With r2SCAN+rVV10, we obtain for Cs2AgNbTe4 in Fddd a bulk modulus of 16 GPa.
With DFT (r2SCAN), we obtain for Ac3SbO3 in Pnma, no. 62 a density of 8.14 g/cm³, an energy above competing phases of 10 meV/atom and a cohesive energy of 6.11 eV/atom.
With vdW-DF-cx, we obtain for TiZr4Te4 in I4/m, no. 87 a volume of 23.8 Å³/atom.
With hybrid DFT (HSE06), we obtain for Sn13Te10S3 in R3, no. 146 a computed least direct gap of 0.40 eV.